{"compound": "Al5 Cu2", "space_group": "I4/mmm", "system": "biaxial ε_∥ = -2.25%, (100) plane", "method": "r2SCAN", "average volume per atom [A^3/atom]": 14}